Calculated properties

Ta4NbC4 (I4/m)
functional: HISS+SOC
calculated band-gap energy: 0.00 eV

YP₅(001) surface (P2₁/m), thickness t = 5.2 Å
functional: HSE12s
calculated band-gap energy: 0.00 eV

YAgSe₂(001) surface (P2₁2₁2₁), thickness t = 6.8 Å
functional: HSE06
calculated band-gap energy: 3.20 eV

Y₄InGa₃Al₈ (I4/mmm)
functional: PBEsol
calculated band-gap energy: 0.00 eV

SrRh₂Zn(112̄0) surface (R3̄m), thickness t = 10.9 Å
functional: HSE06
calculated band-gap energy: 0.00 eV

NbPt2, (110) film, about 10 Å thick
functional: HSE06
calculated band-gap energy: 0.00 eV

TaNiGa (P6̄2m)
functional: BEEF-vdW
calculated band-gap energy: 0.00 eV

FeRhPd(110) surface (P4/nmm), thickness t = 5.7 Å
functional: HSE06
calculated band-gap energy: 0.00 eV

Co₂Si₃(0001) surface (P3̄m1), thickness t = 13.9 Å
functional: r2SCAN
calculated band-gap energy: 0.00 eV

Y₂CoNiSn (Pm)
functional: LDA
calculated band-gap energy: 0.00 eV

Cd₃Hg₂SeTe₄(100) surface (Imm2), thickness t = 9.1 Å
functional: PBEsol
calculated band-gap energy: 0.96 eV

RbLiSnCl₆(112̄0) surface (P312), thickness t = 9.7 Å
functional: HSE12
calculated band-gap energy: 3.18 eV